First-principles data

Q: What does PET-OMat-S (machine-learned potential) give for cubic antiperovskite Ca3GeO (+1.5% uniaxial strain along [001])?
A: The lowest optical phonon at the zone centre (negative if imaginary) is 96.74 cm⁻¹.

Q: What does DFT (PBEsol) give for TaB (Cmcm) (-0.75% uniaxial strain along [001])?
A: The lowest optical phonon at the zone centre (negative if imaginary) is 170.9 cm⁻¹.

Task: estimate the DFT (PBEsol) result for AgMgCsS2 (Cmme) (+1.5% biaxial strain in the (010) plane).
Answer: lowest optical phonon at the zone centre (negative if imaginary) 27.86 cm⁻¹

Task: estimate the r²SCAN+D3(BJ)-ATM result for orthorhombic perovskite InYO3.
Answer: lowest optical phonon at the zone centre (negative if imaginary) 42.36 cm⁻¹, mean electronic relative permittivity 4.216 and long-wavelength refractive index (mean over directions) 2.053

Task: estimate the PET-OMat-S (machine-learned potential) result for Ca4PI5 (C2/m).
Answer: lowest optical phonon at the zone centre (negative if imaginary) 37.96 cm⁻¹

Task: estimate the MACE-MPA-0 (machine-learned potential) result for Ba2CN2O (R-3m).
Answer: lowest optical phonon at the zone centre (negative if imaginary) 54.36 cm⁻¹

Task: estimate the DFT (PBEsol) result for Ni3Pt2 (R-3m).
Answer: lowest optical phonon at the zone centre (negative if imaginary) 54.60 cm⁻¹

Q: What does SevenNet-l3i5 (machine-learned potential) give for Cu3Ag2Pt (P2/m)?
A: The lowest optical phonon at the zone centre (negative if imaginary) is 49.59 cm⁻¹.

Task: estimate the r2SCAN meta-GGA result for Cd3MgTe4 (P3m1) (+2% uniaxial strain along [1-100], other dimensions held).
Answer: lowest optical phonon at the zone centre (negative if imaginary) 24.81 cm⁻¹

Task: estimate the SevenNet-0 (machine-learned potential) result for Zn5Pd (P-62m) (remark: doubtful: it relaxed to a cell whose proportions differ from the given one's by over 8%).
Answer: lowest optical phonon at the zone centre (negative if imaginary) 51.19 cm⁻¹

Task: estimate the DFT (PBEsol) result for CuIr2Mo (I4/mmm).
Answer: lowest optical phonon at the zone centre (negative if imaginary) 141.9 cm⁻¹, resistivity from phonons at 300 K (in the basal plane) 14.49 μΩ cm, resistivity from phonons at 300 K (along c) 11.26 μΩ cm, electron-phonon coupling constant λ 0.347 and electrons' mean free path at 300 K 7.434 nm

Task: estimate the r2SCAN meta-GGA result for In4AsPSb2 (Cm) (+1.2% shear strain between [010] and [100]).
Answer: lowest optical phonon at the zone centre (negative if imaginary) 36.39 cm⁻¹

Task: estimate the HSE06+D3(BJ) result for Bi2BaO4 (C2/m) (+2.4% biaxial strain in the (100) plane, other dimensions held).
Answer: lowest optical phonon at the zone centre (negative if imaginary) 40.05 cm⁻¹

Q: What does r2SCAN meta-GGA give for Cu2MgGeTe4 (I-42m) (at 6 GPa)?
A: The lowest optical phonon at the zone centre (negative if imaginary) is 32.67 cm⁻¹.

Task: estimate the r2SCAN meta-GGA result for SnCd3Se4 (I-42m) (-1% uniaxial strain along [100]).
Answer: lowest optical phonon at the zone centre (negative if imaginary) 31.03 cm⁻¹

Task: estimate the MACE-MPA-0 (machine-learned potential) result for Ni4Mg2AsP3 (Amm2) (+3.6% shear strain between [100] and [001]).
Answer: lowest optical phonon at the zone centre (negative if imaginary) 38.13 cm⁻¹

Q: What does HSE03 give for Rh4Ni (I4/m) (at 2.5 GPa)?
A: The lowest optical phonon at the zone centre (negative if imaginary) is 146.3 cm⁻¹.

Task: estimate the PET-OMat-S (machine-learned potential) result for Zn2GeSiN4 (I-42m).
Answer: lowest optical phonon at the zone centre (negative if imaginary) 177.0 cm⁻¹

Task: estimate the SevenNet-l3i5 (machine-learned potential) result for AuCuTe2 (P3m1).
Answer: lowest optical phonon at the zone centre (negative if imaginary) 18.21 cm⁻¹

Q: What does DFT (PBEsol) give for Al3InN3As (Pm) (at 4 GPa)?
A: The lowest optical phonon at the zone centre (negative if imaginary) is 73.62 cm⁻¹.

Q: What does DFT-LDA give for Al4Sb3As (R-3m)?
A: The lowest optical phonon at the zone centre (negative if imaginary) is 59.40 cm⁻¹.

Task: estimate the DFT (PBEsol) result for AgLa2Si (Pmmm).
Answer: lowest optical phonon at the zone centre (negative if imaginary) 60.37 cm⁻¹

Q: What does HSE06 hybrid DFT give for B27 TiSi?
A: The lowest optical phonon at the zone centre (negative if imaginary) is 177.2 cm⁻¹.

Q: What does r2SCAN meta-GGA give for Al4Ru2Ti3Sc3 (I4/mmm) (+4.5% shear strain between [100] and [001])?
A: The lowest optical phonon at the zone centre (negative if imaginary) is 125.2 cm⁻¹.

Q: What does r²SCAN+D3(BJ) give for alpha-HgS (+3% biaxial strain in the (0001) plane)?
A: The lowest optical phonon at the zone centre (negative if imaginary) is 37.48 cm⁻¹.

Task: estimate the PET-OMat-S+D3(BJ) (machine-learned potential) result for Cu3K3P2 (R-3m) (at 2 GPa).
Answer: lowest optical phonon at the zone centre (negative if imaginary) 95.10 cm⁻¹

Q: What does MACE-MPA-0 (machine-learned potential) give for SrMgGa2 (Fm-3m)?
A: The lowest optical phonon at the zone centre (negative if imaginary) is 74.17 cm⁻¹.

Task: estimate the Stillinger-Weber (force field) result for Zn5SSe2Te2 (R3m).
Answer: lowest optical phonon at the zone centre (negative if imaginary) 42.50 cm⁻¹

Task: estimate the GFN1-xTB (tight binding) result for 2H-WSe2 (+4.5% shear strain between [1-100] and [11-20]).
Answer: lowest optical phonon at the zone centre (negative if imaginary) 21.86 cm⁻¹

Task: estimate the r²SCAN+D3(BJ) result for NbS2F2 (P-1) (at 2 GPa).
Answer: lowest optical phonon at the zone centre (negative if imaginary) 126.3 cm⁻¹

Task: estimate the r2SCAN meta-GGA result for Cd3MgSeTe3 (P3m1) (+1.5% uniaxial strain along [11-20], other dimensions held).
Answer: lowest optical phonon at the zone centre (negative if imaginary) 25.36 cm⁻¹

Task: estimate the DFT-LDA result for BiAlBa2O6 (Fm-3m).
Answer: lowest optical phonon at the zone centre (negative if imaginary) 89.06 cm⁻¹